CaBiO3 in P21/c | GW (G0W0@r²SCAN) | theoretical least direct gap 2.42 eV | quasiparticle weight at valence top 0.74 | quasiparticle weight at conduction bottom 0.77 | theoretical band gap with spin-orbit coupling 1.69 eV | theoretical least direct gap with spin-orbit coupling 2.32 eV
C30H28F4N12O6 in P-1, no. 2 | r²SCAN+rVV10 | mean Bader charge (C) 0.55 e | mean Bader charge (H) 0.19 e | mean Bader charge (O) -1.22 e | mean Bader charge (N) -0.98 e | mean Bader charge (F) -0.69 e
Ba3Mn2PtO9 in R-3m | r2SCAN meta-GGA | mean spins with what they induce (Mn) 2.9 μB
C8H20Cl3NPd in C2/m, no. 12 | r²SCAN+rVV10 | volume 10.0 Å³ per atom
SrPtCu2 in Pmmn | r2SCAN meta-GGA | states at the Fermi level 0.32 per eV per atom
C14H16 in P-1, no. 2 | r²SCAN+rVV10 | bulk over shear modulus 1.74 | longitudinal sound speed 3.96 km/s | transverse sound speed 2.26 km/s | mean sound speed 2.51 km/s | Debye temperature 373 K | minimum lattice thermal conductivity 1.2 W/(m K)
CaV2O6 in C222, no. 21 | r2SCAN meta-GGA | electron mass (along b) 2.7 m_e | electron mass (along a) 5.7 m_e | electron mass (along c) 6.1 m_e
SrAg3O4 in Pm-3n, no. 223 | r2SCAN meta-GGA (remark: metallic, and in good metals electrons carry most of the heat) | bulk over shear modulus 3.81 | longitudinal sound speed 4.96 km/s | transverse sound speed 2.19 km/s | mean sound speed 2.47 km/s | Debye temperature 305 K | minimum lattice thermal conductivity 0.90 W/(m K)
La2CoRh4P3 in P-4m2, no. 115 | r2SCAN meta-GGA | plasma frequency 2.57 eV | rms Fermi velocity 2.72 ×10⁵ m/s | resistivity times mean free path 23.2 ×10⁻¹⁶ Ω m² | lowest plasma frequency 1.46 eV | highest plasma frequency 2.97 eV | resistivity times mean free path along best axis 17.9 ×10⁻¹⁶ Ω m²
Sc6Rh2In in Immm, no. 71 | r2SCAN meta-GGA | magnetisation 0.023 T | spin polarisation at Fermi level -9 %
BaMg5 in F-43m, no. 216 | r2SCAN meta-GGA | wavelength (dip in reflectance) 410 nm | reflectance (dip in reflectance) 75 %
Nb2Mn21B6 in Fm-3m, no. 225 | r2SCAN meta-GGA | net magnetic moment 0.40 μB per atom
CoRu2O6 in Cmmm, no. 65 | r²SCAN+U | bulk modulus 218 GPa
SrCaCu4Ge2 in P-6m2 | r2SCAN meta-GGA | resistivity times mean free path along worst axis 43.9 ×10⁻¹⁶ Ω m²
C5H8O5 in C2, no. 5 | r²SCAN+rVV10 | electron density of states mass 13 m_e | effective density of conduction states at 300 K 1.2e+21 per cm³ | distance to the next conduction band 0.01 eV | hole mass 6.0 m_e | hole density of states mass 4.8 m_e | effective density of valence states at 300 K 2.7e+20 per cm³
Tl2AuInBr6 in P1 | r²SCAN+rVV10 | energy above hull 36 meV/atom | cohesive energy 2.80 eV/atom | density 6.44 g/cm³ | formation energy with spin-orbit coupling -0.751 eV/atom